First-principles data

HSE06 + Boltzmann transport with a constant mean free path gives hexagonal Nb₃Se₄ (space group P6₃/m, No. 176) (r2SCAN-relaxed structure) (remark: the same calculation in r2SCAN missed its lab check; the mean Hall coefficient's sign depends on the scattering that is assumed; so anisotropic that a polycrystal's value can lie far from the mean; numerically unsure, as it hardly conducts in one direction) an ordinary weak-field Hall coefficient at 295 K (negative if electron-like) (field along a) of 4.83 ×10⁻¹⁰ m³/C, an ordinary weak-field Hall coefficient at 295 K (negative if electron-like) (field along c) of 70.3 ×10⁻¹⁰ m³/C and an ordinary weak-field Hall coefficient at 295 K (negative if electron-like) (averaged over directions) of 26.7 ×10⁻¹⁰ m³/C.

r2SCAN + Boltzmann transport with a constant mean free path predicts that MgIr3Si7 (space group R-3c) (r2SCAN structure) (remark: this method missed its lab check) has an ordinary weak-field Hall coefficient at 295 K (negative if electron-like) (field along a) of 6.52 ×10⁻¹⁰ m³/C, an ordinary weak-field Hall coefficient at 295 K (negative if electron-like) (field along c) of 9.33 ×10⁻¹⁰ m³/C and an ordinary weak-field Hall coefficient at 295 K (negative if electron-like) (averaged over directions) of 7.46 ×10⁻¹⁰ m³/C.

r2SCAN + Boltzmann transport with a constant mean free path gives orthorhombic Ga₅Zr₃ (space group Cmcm, No. 63) (r2SCAN-optimized geometry with lattice parameters b < a < c) (remark: this method missed its lab check) an ordinary weak-field Hall coefficient at 295 K (negative if electron-like) (field along a) of 8.95 ×10⁻¹⁰ m³/C, an ordinary weak-field Hall coefficient at 295 K (negative if electron-like) (field along b) of 5.28 ×10⁻¹⁰ m³/C, an ordinary weak-field Hall coefficient at 295 K (negative if electron-like) (field along c) of 4.39 ×10⁻¹⁰ m³/C and an ordinary weak-field Hall coefficient at 295 K (negative if electron-like) (averaged over directions) of 6.20 ×10⁻¹⁰ m³/C.

r2SCAN + Boltzmann transport with a constant mean free path predicts that hexagonal LaZn₅ (space group P6/mmm, No. 191) (r2SCAN-relaxed structure) (remark: this method missed its lab check) has an ordinary weak-field Hall coefficient at 295 K (negative if electron-like) (field along a) of 0.766 ×10⁻¹⁰ m³/C, an ordinary weak-field Hall coefficient at 295 K (negative if electron-like) (field along c) of 6.27 ×10⁻¹⁰ m³/C and an ordinary weak-field Hall coefficient at 295 K (negative if electron-like) (averaged over directions) of 2.60 ×10⁻¹⁰ m³/C.

r2SCAN + Boltzmann transport with a constant mean free path predicts that tetragonal lanthanum platinum borocarbide (space group I4/mmm, No. 139) (r2SCAN-relaxed structure) (remark: this method missed its lab check) has an ordinary weak-field Hall coefficient at 295 K (negative if electron-like) (field along a) of -2.04 ×10⁻¹⁰ m³/C, an ordinary weak-field Hall coefficient at 295 K (negative if electron-like) (field along c) of -3.31 ×10⁻¹⁰ m³/C and an ordinary weak-field Hall coefficient at 295 K (negative if electron-like) (averaged over directions) of -2.46 ×10⁻¹⁰ m³/C.

r2SCAN + Boltzmann transport with a constant relaxation time predicts that hexagonal CaSnZn (space group P6₃mc, No. 186) (r2SCAN-relaxed structure) (remark: this method missed its lab check on Hall coefficients for a constant mean free path; the mean Hall coefficient's sign depends on the scattering that is assumed) has an ordinary weak-field Hall coefficient at 295 K (negative if electron-like) (field along a) of 81.1 ×10⁻¹⁰ m³/C, an ordinary weak-field Hall coefficient at 295 K (negative if electron-like) (field along c) of 48.5 ×10⁻¹⁰ m³/C and an ordinary weak-field Hall coefficient at 295 K (negative if electron-like) (averaged over directions) of 70.3 ×10⁻¹⁰ m³/C.

HSE06 + Boltzmann transport with a constant mean free path gives antiperovskite InLa₃N (r2SCAN-relaxed structure) (remark: the same calculation in r2SCAN missed its lab check; without dispersion, so weakly bound layers or chains may lie too far apart) an ordinary weak-field Hall coefficient at 295 K (negative if electron-like) of -5.50 ×10⁻¹⁰ m³/C.

PBEsol + Boltzmann transport with a constant mean free path gives CaPt5 (space group P6/mmm) (r2SCAN structure) (remark: the same calculation in r2SCAN missed its lab check; the mean Hall coefficient's sign depends on the scattering that is assumed) an ordinary weak-field Hall coefficient at 295 K (negative if electron-like) (field along a) of -2.02 ×10⁻¹⁰ m³/C, an ordinary weak-field Hall coefficient at 295 K (negative if electron-like) (field along c) of -0.649 ×10⁻¹⁰ m³/C and an ordinary weak-field Hall coefficient at 295 K (negative if electron-like) (averaged over directions) of -1.56 ×10⁻¹⁰ m³/C.

r2SCAN with spin–orbit coupling + Boltzmann transport with a constant relaxation time predicts that tetragonal BaP₂Pd₂ (space group P4/mmm, No. 123) (r2SCAN-relaxed structure) (remark: the same calculation in r2SCAN missed its lab check on Hall coefficients for a constant mean free path; so anisotropic that a polycrystal's value can lie far from the mean) has an ordinary weak-field Hall coefficient at 295 K (negative if electron-like) (field along a) of 3.81 ×10⁻¹⁰ m³/C, an ordinary weak-field Hall coefficient at 295 K (negative if electron-like) (field along c) of -1.18 ×10⁻¹⁰ m³/C and an ordinary weak-field Hall coefficient at 295 K (negative if electron-like) (averaged over directions) of 2.15 ×10⁻¹⁰ m³/C.

r2SCAN + Boltzmann transport with a constant mean free path gives orthorhombic B₄Ca₂Rh₅ (space group Fmmm, No. 69) (crystal structure from r²SCAN, cell edges a, b, c in order of increasing length) (remark: this method missed its lab check) an ordinary weak-field Hall coefficient at 295 K (negative if electron-like) (field along a) of 1.78 ×10⁻¹⁰ m³/C, an ordinary weak-field Hall coefficient at 295 K (negative if electron-like) (field along b) of 6.50 ×10⁻¹⁰ m³/C, an ordinary weak-field Hall coefficient at 295 K (negative if electron-like) (field along c) of 6.49 ×10⁻¹⁰ m³/C and an ordinary weak-field Hall coefficient at 295 K (negative if electron-like) (averaged over directions) of 4.92 ×10⁻¹⁰ m³/C.

r2SCAN + Boltzmann transport with a constant mean free path predicts that tetragonal Ge₂SrZn₂ (space group I4/mmm, No. 139) (r2SCAN-relaxed structure) (remark: this method missed its lab check; the bands' parts of the mean Hall coefficient nearly cancel, so unequal scattering could change even its sign) has an ordinary weak-field Hall coefficient at 295 K (negative if electron-like) (field along a) of 5.49 ×10⁻¹⁰ m³/C, an ordinary weak-field Hall coefficient at 295 K (negative if electron-like) (field along c) of 0.948 ×10⁻¹⁰ m³/C and an ordinary weak-field Hall coefficient at 295 K (negative if electron-like) (averaged over directions) of 3.98 ×10⁻¹⁰ m³/C.

LAK + Boltzmann transport with a constant relaxation time predicts that tetragonal AgPPd₅ (space group P4/mmm, No. 123) (r2SCAN-relaxed structure) (remark: the same calculation in r2SCAN missed its lab check on Hall coefficients for a constant mean free path) has an ordinary weak-field Hall coefficient at 295 K (negative if electron-like) (field along a) of -2.03 ×10⁻¹⁰ m³/C, an ordinary weak-field Hall coefficient at 295 K (negative if electron-like) (field along c) of -1.33 ×10⁻¹⁰ m³/C and an ordinary weak-field Hall coefficient at 295 K (negative if electron-like) (averaged over directions) of -1.79 ×10⁻¹⁰ m³/C.